DFT results

Within PW6B95-D3(BJ)//ωB97X-D3(BJ), the gas-phase reaction WCl5 + Si(NH2)(OSiH3)3 → W(NHSi(OSiH3)3)Cl4 + HCl (second reactant: a molecular model of an amino group on oxide; surface modeled: silicon oxynitride) (remark: not checked against measurements; strong spin-orbit coupling is left out) is found to have an enthalpy of reaction at 298 K of -33.2 kJ/mol.
a Ge dangling bond (backed by two Si and one Ge) with added OH near the interface of SiO2 on relaxed Si0.25Ge0.75(001) (1.4 Å into the Si0.25Ge0.75 from interface 1) was studied in HISS (remark: one site in one model; the site was built around H, so may be tight; a lower structure may be missing; its depth differs with its charge; not checked against measurements), where its passivation reaction energy (negative if exothermic) exchanging atoms with O2 molecules and H2 molecules at a Fermi level at mid-gap of Si0.25Ge0.75 equals -3.34 eV and its passivation energy ΔE_pass with H2O as precursor and 1/2 H2 as by-product (negative = exothermic), EF at midgap of Si0.25Ge0.75 equals -0.58 eV.